YInO3 (Pm) by PBEsol (remark: doubtful: the cell and its end members may not have kept one structure) -> energy of mixing ΔE_mix (reference states: Y2O3 and In2O3, both in space group P21/m) 21.35 meV atom⁻¹